Q: What does GW (G0W0@PBE) give for ZrBr4 (space group P2/c)?
A: The computed bandgap energy is 4.74 eV.

Task: estimate the DFT (LDA) result for CdBe3SSe3 (space group R3m).
Answer: cell volume per atom 18.3 A^3/atom

Q: What does PET-MAD-S 1.6 (machine-learned potential) give for ordered Ga0.2Al0.8As (space group R3m, no. 160) ((0001) biaxial strain, ε = +3.6%)?
A: The strain energy is 27.14 meV/atom and the mean in-plane stress (negative in compression) is 4.994 GPa.

Q: What does DFT-PBEsol give for VTa2NbS8 (space group Pmmm, no. 47)?
A: The unit-cell parameter a is 3.284 Å, the unit-cell parameter b is 8.339 Å, the lattice parameter c is 8.397 Å, the density is 5.503 g/cm³, the avg. NN distance r_NN is 2.381 Å and the shortest S–X distance (X in the first shell) is 2.334 Å.

Task: estimate the DFT-PBEsol result for Ru5CuAl6 (space group Cmmm, no. 65) (-3.6% strain along the [001] axis, no transverse cell relaxation) (remark: doubtful).
Answer: strain energy 18.69 meV/atom

Q: What does PBE+D3(BJ) give for HfTi4Se10 (space group P-3m1) (+0.8% biaxial strain in the (0001) plane)?
A: The out-of-plane strain ε_⊥ for the (0001) orientation is -0.375 %.

Q: What does PET-OMat-S (machine-learned potential) give for VCrN2 (space group P6_3/mmc, no. 194)?
A: The lowest optical phonon frequency at Γ (imaginary shown as negative) is 159.9 cm⁻¹.

Q: What does MACE-MPA-0 (machine-learned potential) give for HfTi2O6 (space group P-3m1, no. 164)?
A: The ΔE_f is -3.17 eV per atom.

Task: estimate the PET-OMat-S (machine-learned potential) result for Ti6BC3 (space group Amm2, no. 38) (remark: without LO-TO splitting).
Answer: highest phonon wavenumber at q = 0 (without LO–TO splitting) 702 cm⁻¹

Q: What does MACE-MPA-0 (machine-learned potential) give for AuAg9InSn (space group Pm, no. 6) (remark: without LO-TO splitting)?
A: The highest phonon wavenumber at q = 0 (without LO–TO splitting) is 133 cm⁻¹.

Q: What does rev-vdW-DF2 give for MgZnCl4 (space group P-4m2)?
A: The lowest optical phonon frequency at Γ (imaginary shown as negative) is 50.00 cm⁻¹.

Task: estimate the GW (G0W0@PBE) result for Ga3AlPAs3 (space group Cm, no. 8).
Answer: computed bandgap energy 1.77 eV

Task: estimate the DFT-PBE result for Cs2CaSnBr6 (space group P4/mmm) (at 2 GPa).
Answer: volume strain ε_V -8.124 %

Q: What does DFT-PBEsol give for MgGeO2 (space group P4mm, no. 99)?
A: The electron effective mass m* is 0.62 m₀.

Task: estimate the DFT-PBE result for BaSrZr2O6 (space group P4/mmm, no. 123) (under an applied pressure of 6 GPa).
Answer: electron effective mass m* 0.49 m₀

Q: What does PBE+D4 give for InGaAs2 (space group R-3m) (-1.6% biaxial strain in the (0001) plane)?
A: The cell volume per atom is 20.7 A^3/atom.